DFT results

compound	space group	functional	remark	result
monoclinic WTcCl₆	C2/m	r2SCAN+U+rVV10	-	density 4.37 g/cm³; energy above competing phases 17 meV/atom
orthorhombic CoMnF₄	Cmmm	HSE06	-	largest atomic moment 4.29 μB; magnetisation 0.00 T; lead of parallel spins over the best other order -11 meV per magnetic atom
LuFeI	P-3m1	r2SCAN+rVV10	the magnetic order is undecided	magnetic moment 0.40 μB per atom
rhombohedral GeH₄ (monogermane)	R-3m	r2SCAN+rVV10	-	density 2.81 g/cm³; energy above competing phases 309 meV/atom; cohesive energy 2.38 eV/atom; states at Fermi level 0.09 per eV per atom
Mn3Rh4Bi	R-3m	r2SCAN+rVV10	-	calculated band gap 0.00 eV
PrAgGe	P63mc	PBE	-	density 7.58 g/cm³; energy above competing phases 12 meV/atom; states at Fermi level 0.14 per eV per atom
rhombohedral VTcBr₆	R-3	r2SCAN+U+rVV10	-	magnetic moment 0.00 μB per atom
orthorhombic Y₂CuO₄	Cmce	the learned potential PET-MAD, at its own relaxed structure and not DFT's	-	volume in a learned potential, at its own relaxed structure 12.43 Å³ per atom; formation energy in a learned potential, at its own relaxed structures -2.969 eV per atom; energy above rivals in a learned potential, at its own relaxed structures 18 meV per atom